Crystal  Space group  Case  Functional  Remark  Result
Ba2OTe  P4/nmm  -  HSEsol  without LO-TO splitting  highest zone-center phonon frequency 317 cm-1
CaCd4O5  P-6m2  (0001) surface  r2SCAN  -  surface energy 0.67 J/m2
Ti3GeC  Cmcm  -  r2SCAN  -  net magnetic moment 0.00 μB/atom
n = 2 Ruddlesden–Popper Sr3Ti2O7  -  -  HSE06  -  net magnetic moment 0.00 μB/atom
NiSn  P63/mmc  -  r²SCAN, with independent particles  -  film's extinction coefficient k at 248 nm 2.65; film's refractive index n at 248 nm 1.40
Sc6Co2H  P21/c  (001) surface, no spin  r2SCAN  -  work function 2.87 eV
In2AlP3  Cc  -  r2SCAN  -  net magnetic moment 0.00 μB/atom
Hf8Ni4N  Imma  -  r²SCAN, harmonic  -  highest phonon at Γ without the LO shift by r2SCAN 541 cm⁻¹; most imaginary phonon (negative, or 0 if there is none) by r2SCAN -7 cm⁻¹; lowest optical phonon at Γ (negative if imaginary) by r2SCAN 33 cm⁻¹; top of the phonon spectrum by r2SCAN 542 cm⁻¹; lowest phonon among the waves that double the cell (negative if imaginary) by r2SCAN -7 cm⁻¹